Mo₃N₂ (space group R3̄m, no. 166), dilute Sc solute / r2SCAN / heat of solution of Sc on Mo's site -2.70 eV / heat of solution of Sc on Mo's site at saturation 0.59 eV / change of volume by one atom of Sc on Mo's site 2.2 Å³